Formula  Case  Theory  Remark  Result
single Hf-for-Ni substitution (site depth 0.7 Å) in Ni-terminated δ-Ni<sub>2</sub>Si(100)  crystal axes b, a, c in order of increasing length  rev-vdW-DF2  -  Hf z-coordinate relative to the top atoms of the clean slab (positive towards vacuum) -0.42 Å; Hf displacement from the ideal lattice site 0.66 Å; Hf–Ni nearest-neighbour distance 2.41 Å; Hf–Si nearest-neighbour distance 2.72 Å; net Bader charge of Hf 1.42 e; maximum relaxation distance of any host atom 1.13 Å
γ-TiAl(110) slab with one Hf-for-Al substitution 2.7 Å from its Al-terminated surface  (hkl) based on the 4-atom cell  rev-vdW-DF2  -  Hf z-coordinate relative to the top atoms of the clean slab (positive towards vacuum) -2.67 Å; Hf displacement from the ideal lattice site 0.07 Å; Hf–Al nearest-neighbour distance 2.83 Å; Hf–Ti nearest-neighbour distance 2.86 Å; net Bader charge of Hf -0.05 e; maximum relaxation distance of any host atom 0.16 Å
substitutional Hf on one Si site 0.4 Å below the Si-terminated TaSi<sub>2</sub>(10-12) surface  -  rev-vdW-DF2  -  Hf z-coordinate relative to the top atoms of the clean slab (positive towards vacuum) 0.02 Å; Hf displacement from the ideal lattice site 0.40 Å; Hf–Si nearest-neighbour distance 2.72 Å; Hf–Ta nearest-neighbour distance 2.83 Å; net Bader charge of Hf 0.86 e; maximum relaxation distance of any host atom 0.26 Å
hafnium substituted for one ruthenium atom 4.2 Å beneath the CsCl-type RuSi(110) surface terminated by both ruthenium and silicon  -  rev-vdW-DF2  -  Hf z-coordinate relative to the top atoms of the clean slab (positive towards vacuum) -4.10 Å; Hf displacement from the ideal lattice site 0.14 Å; Hf–Si nearest-neighbour distance 2.67 Å; Hf–Ru nearest-neighbour distance 2.77 Å; net Bader charge of Hf 1.33 e; maximum relaxation distance of any host atom 0.23 Å
hafnium substituted for one silicon atom 1.4 Å beneath the silicon-terminated (011) surface of RhSi with the MnP-type structure  crystal axes b, a, c in order of increasing length  rev-vdW-DF2  a whole plane shifted sideways, so it may depend on the slab's size  Hf z-coordinate relative to the top atoms of the clean slab (positive towards vacuum) -1.52 Å; Hf displacement from the ideal lattice site 0.57 Å; Hf–Rh nearest-neighbour distance 2.54 Å; Hf–Si nearest-neighbour distance 2.79 Å; net Bader charge of Hf 1.54 e; maximum relaxation distance of any host atom 0.61 Å
Hf in place of one Si atom in the top plane of the Co/Si-terminated CoSi(100) surface  -  rev-vdW-DF2  -  Hf z-coordinate relative to the top atoms of the clean slab (positive towards vacuum) 0.39 Å; Hf displacement from the ideal lattice site 0.40 Å; Hf–Co nearest-neighbour distance 2.51 Å; Hf–Si nearest-neighbour distance 2.76 Å; net Bader charge of Hf 1.23 e; maximum relaxation distance of any host atom 0.11 Å
substitutional Hf on one Al site 5.4 Å below the Al-terminated Al<sub>3</sub>Ti(110) surface  -  rev-vdW-DF2  -  Hf z-coordinate relative to the top atoms of the clean slab (positive towards vacuum) -5.26 Å; Hf displacement from the ideal lattice site 0.09 Å; Hf–Al nearest-neighbour distance 2.79 Å; Hf–Ti nearest-neighbour distance 2.86 Å; net Bader charge of Hf 0.35 e; maximum relaxation distance of any host atom 0.18 Å